Calculated properties

trigonal BaFeSeO₆ in P312, No. 149; r²SCAN; volume per atom 13.5 Å³ per atom